Calculations on the Pr-Th-Co compound PrThCo$_{4}$ (No. 160) with r2SCAN yield a compression modulus of 94 GPa.